Computed values

Task: estimate the r²SCAN+rVV10 result for GeI6SnTl2 in P4mm.
Answer: mean Bader effective charge QB of Tl 0.69 e, mean Bader effective charge QB of Sn 0.96 e, mean Bader effective charge QB of Ge 0.72 e and mean Bader effective charge QB of I -0.51 e

Task: estimate the r²SCAN result for GaLuPt in Pnma.
Answer: mean Bader effective charge QB of Lu 1.72 e, mean Bader effective charge QB of Pt -1.84 e and mean Bader effective charge QB of Ga 0.12 e

Q: What does r²SCAN give for Ag2AsNaO4 in I-42m?
A: The mean Bader effective charge QB of Na is 0.89 e, the mean Bader effective charge QB of Ag is 0.63 e, the mean Bader effective charge QB of As is 2.78 e and the mean Bader effective charge QB of O is -1.23 e.

Task: estimate the r²SCAN result for B2O6SrZr in R-3.
Answer: mean Bader effective charge QB of Sr 1.70 e, mean Bader effective charge QB of Zr 2.77 e, mean Bader effective charge QB of B 2.42 e and mean Bader effective charge QB of O -1.55 e

Q: What does r²SCAN+rVV10 give for Ca2FSb in Cmce?
A: The mean Bader effective charge QB of Ca is 1.46 e, the mean Bader effective charge QB of Sb is -2.03 e and the mean Bader effective charge QB of F is -0.89 e.

Task: estimate the r²SCAN result for AuIn3Ir in P2.
Answer: mean Bader effective charge QB of Ir -1.18 e, mean Bader effective charge QB of Au -0.73 e and mean Bader effective charge QB of In 0.64 e

Q: What does r²SCAN give for La2Rh4AgSb3 in P-4m2?
A: The mean Bader effective charge QB of La is 1.61 e, the mean Bader effective charge QB of Rh is -0.75 e, the mean Bader effective charge QB of Ag is -0.17 e and the mean Bader effective charge QB of Sb is -0.01 e.

Q: What does r²SCAN+rVV10 give for C4H6O2N2 in P2_1/c?
A: The mean Bader effective charge QB of C is 0.94 e, the mean Bader effective charge QB of H is 0.24 e, the mean Bader effective charge QB of O is -1.26 e and the mean Bader effective charge QB of N is -1.34 e.

Task: estimate the r²SCAN result for Ba2In2Zn in C2/m.
Answer: mean Bader effective charge QB of Ba 1.13 e, mean Bader effective charge QB of Zn -0.48 e and mean Bader effective charge QB of In -0.89 e

Q: What does r²SCAN+rVV10 give for NbS4 in C2/c?
A: The mean Bader effective charge QB of Nb is 1.70 e and the mean Bader effective charge QB of S is -0.42 e.

Q: What does r²SCAN give for NSbZr6 in R-3?
A: The mean Bader effective charge QB of Zr is 0.61 e, the mean Bader effective charge QB of Sb is -1.62 e and the mean Bader effective charge QB of N is -2.03 e.

Task: estimate the r²SCAN result for MgPuRhRu in F-43m.
Answer: mean Bader effective charge QB of Pu 1.01 e, mean Bader effective charge QB of Mg 1.56 e, mean Bader effective charge QB of Ru -1.25 e and mean Bader effective charge QB of Rh -1.33 e